At the DFT-r2SCAN level, manganese gold boride (MnAuB) (Cmcm) shows a net spin moment of 0.0 μ_B/atom.